Simulation summary

At the PBEsol level, adsorbed N* on the (100) facet of titanium nitride (TiN) (#225) (unreconstructed, with the step along [010], on the vicinal (501) surface with terraces 10.5 Å wide, one N per 8.4 Å of step, with N at the step, bonded to 1 N of the step's edge, 1 Ti of the step's edge and 1 Ti of the terrace) (remark: not checked against measurements; on a coarse k-mesh; may be a saddle) shows an energy above the most favorable binding site at the step of 0.91 eV.